{"compound": "ScAuHg", "space_group": "P4/mmm", "system": "on the lattice of ScAuAg", "method": "DFT-r2SCAN", "bulk modulus [GPa]": 145}
{"compound": "monoclinic Pb4SeSn3Te6", "space_group": "C2/m, no. 12", "method": "PET-OMat-S (machine-learned potential)", "bulk modulus [GPa]": 39}
{"compound": "orthorhombic Nb5Sn", "space_group": "Cmmm, no. 65", "method": "DFT-HSE06", "bulk modulus [GPa]": 176}
{"compound": "tetragonal Fe2NiPtSn4V4", "space_group": "I-4, no. 82", "method": "DFT-PBEsol", "bulk modulus [GPa]": 162}
{"compound": "MgCdZn4Se6", "space_group": "P3m1", "method": "DFT-PBEsol", "bulk modulus [GPa]": 59}
{"compound": "orthorhombic IrNb5", "space_group": "Cmmm, no. 65", "method": "MACE-MPA-0 (machine-learned potential)", "bulk modulus [GPa]": 224}
{"compound": "monoclinic CdInLiSe3", "space_group": "Cm, no. 8", "method": "MACE-MPA-0 (machine-learned potential)", "bulk modulus [GPa]": 32}
{"compound": "GaBN2", "space_group": "R3m", "method": "PET-OMAD-S (machine-learned potential)", "bulk modulus [GPa]": 242}
{"compound": "TaPt7", "space_group": "I4/mmm", "method": "PET-OMat-S (machine-learned potential)", "bulk modulus [GPa]": 243}
{"compound": "monoclinic BiISe", "space_group": "P21/m, no. 11", "method": "SevenNet-l3i5+D3(BJ) (machine-learned potential)", "bulk modulus [GPa]": 19}
{"compound": "trigonal NbO6Ti2", "space_group": "P-31m, no. 162", "method": "MACE-MPA-0 (machine-learned potential)", "bulk modulus [GPa]": 195}
{"compound": "tetragonal AgNiRh4Zn6", "space_group": "I4/mmm, no. 139", "method": "MACE-MPA-0 (machine-learned potential)", "bulk modulus [GPa]": 142}